Computed values

When Ba2SrMn2O8 (No. 166) is calculated with PBEsol, the theoretical bandgap is 1.0 eV.

When PtSeSO8 (Cm) (-1.6% biaxial strain in the (010) plane) is calculated with LDA, the theoretical bandgap is 1.7 eV.

When AuS2Br (No. 20) is calculated with r²SCAN+D3(BJ) (remark: doubtful), the m_h* (harmonic average over directions) is 0.983 mₑ.

When AgSO3 (P21/m) is calculated with HSEsol (remark: doubtful), the m_h* (harmonic average over directions) is 2.017 mₑ.

We ran BEEF-vdW on Cu4O3 (No. 141) and found that its magnetic moment is 0.2 μ_B/atom.

When Mg2Si2PSbAs2 (No. 5) ((001) biaxial strain, ε = +1.5%) is calculated with MACE-MPA-0 (machine-learned potential), the strain-induced change in total energy is 3.334 meV per atom and the ⟨σ_∥⟩ (tension positive) is 1.433 GPa.

When K2GaH5 (P4/mmm) is calculated with HISS, the bulk modulus B_0 is 22 GPa.

When BaAgGe3 (No. 107) is calculated with PBEsol, the bulk modulus B_0 is 66 GPa.

When Ag2CdGeSe2Te2 (No. 5) is calculated with HISS, the theoretical minimum vertical band gap is 1.134 eV.

We ran HSE06 on MgSbSe2I (No. 12) ([100] axis strained uniaxially by +0.8%) and found that its theoretical minimum vertical band gap is 1.934 eV.

We ran PBEsol on Cd5SSe2Te2 (No. 160) and found that its average volume per atom is 30 A^3/atom.

When AgZnAsO4 (No. 82) ((001) biaxial strain, ε = +1.5%) is calculated with HSE06+BSE, the E_B of the lowest-lying direct exciton is 0.619 eV, the optical gap (lowest bright exciton) is 2.779 eV and the refractive index at λ = 589 nm from the Bethe–Salpeter equation is 1.947.

When TiVRu2N2 (No. 44) is calculated with r2SCAN, the electronic density of states near the Fermi level (within about 0.2 eV) is 0.615 states/eV per atom, the direction-averaged Drude plasma frequency is 3.803 eV and the directionally averaged resistivity–mean free path product is 11.56 10⁻¹⁶ Ω m².

We ran B3PW91 on MgIn2GeO6 (No. 146) and found that its theoretical minimum vertical band gap is 4.058 eV.

We ran SevenNet-0+D3(BJ) (machine-learned potential) on Al2Se5 (No. 12) and found that its average volume per atom is 25 A^3/atom.

When ZrPtPb (F-43m) is calculated with HSE06 (remark: doubtful: it includes the strain energy of another functional's geometry), the E_form is -1.0 eV per atom.

We ran PBEsol on Sr2CuAg (No. 123) and found that its electrical resistivity at 300 K is 17 uOhm cm.

When Y2RhAgAl4 (No. 38) is calculated with HSE06, the electronic density of states near the Fermi level (within about 0.2 eV) is 0.354 states/eV per atom.

We ran rVV10 on B2ClBr5 (Pm) and found that its conduction-band effective mass is 1.67 mₑ.

When Hf3TiRh4Sb4 (P-43m) is calculated with PBEsol (remark: doubtful), the ε_s is 23.

We ran r2SCAN on Ti3V3Al2C4 (No. 164) and found that its theoretical density is 4.688 g/cm3, its mean nearest-neighbour distance is 2.169 Å, its lattice parameter along the a axis is 2.994 Å, its lattice constant c is 18.18 Å and its mean radius of the first coordination shell around the vanadium site is 2.059 Å.

We ran r2SCAN on Sc5AuS8 (F-43m) (remark: without LO-TO splitting) and found that its highest-frequency Γ mode without LO–TO splitting is 381 1/cm.

We ran r²SCAN+D3(BJ)-ATM on KAg3TiSe4 (No. 215) and found that its average volume per atom is 28 A^3/atom.

When Sn2TeSe6 (No. 12) is calculated with LDA, the average volume per atom is 25 A^3/atom.